Simulation summary

When the recoil ejection of F from the surface of initially bare diamond(100), with symmetric dimers (2×1), then modified (added F: 15.8 per nm²) (kick along the outward normal to the F atom, which has 1 F-C bond to the surface and is outermost, 1.01 nm² cell at 0 K, one trajectory after a recoil of 5.482 eV) is calculated with r2SCAN molecular dynamics, the force pulling the F back (at 7.74 fs) is 4.69 eV/Å, the force pulling the F back (at 18.48 fs) is 3.52 eV/Å, the force pulling the F back (at 36.38 fs) is 0.72 eV/Å, the force pulling the F back (at 59.78 fs) is 0.28 eV/Å and the force pulling the F back (at 88.37 fs) is 0.09 eV/Å.